{"formula": "SrLa₂RhO₆", "sg": "P2₁/c", "xc": "r2SCAN", "remark": "has imaginary modes", "most imaginary phonon frequency [cm-1]": -57}
{"formula": "NaSmTe₂", "sg": "R-3m", "case": "holes", "xc": "r2SCAN+SOC", "remark": "The undoped crystal's own electrons and holes change the coefficient by 10 μV/K or more up to 10¹⁸ per cm³ at 900 K, and the second set's often at heavier doping and lower temperature too. Those values hang on the gap, and on giving electrons and holes the same relaxation time. r2SCAN usually makes a gap too narrow. In the DFT code and without spin-orbit coupling, HSE06 gives these bands a gap of 1.72 eV", "highest power factor over relaxation time (300 K) [×10¹⁰ W/(m K² s)]": 6.2, "highest power factor over relaxation time (600 K) [×10¹⁰ W/(m K² s)]": 17, "highest power factor over relaxation time (900 K) [×10¹⁰ W/(m K² s)]": 27}
{"formula": "vanadyl molybdate (VMoO₅)", "sg": "P4/n", "xc": "r2SCAN+U+rVV10", "percent change of axes for 1 percent of volume (a)": 0.12, "percent change of axes for 1 percent of volume (c)": 0.76}
{"formula": "AgZnAsS₃", "sg": "Cc", "xc": "r2SCAN", "remark": "signs depend on the cell's orientation", "electrons' part of the Pockels coefficient (r33) [pm/V]": 1.81, "electrons' part of the Pockels coefficient (r42) [pm/V]": 0.21, "electrons' part of the Pockels coefficient (r31) [pm/V]": -0.28, "electrons' part of the Pockels coefficient (r11) [pm/V]": -1.45, "electrons' part of the Pockels coefficient (r62) [pm/V]": 1.64, "electrons' part of the Pockels coefficient (r21) [pm/V]": 1.60}